Calculated properties

InGa<sub>3</sub>AsSb<sub>3</sub>(010) (space group Cm), film thickness 13.8 Å; PBEsol; surface energy 0.4 J/m²
Sr<sub>2</sub>AgB<sub>2</sub>S<sub>6</sub> (space group C2/m); r2SCAN; formation energy -1.1 eV per atom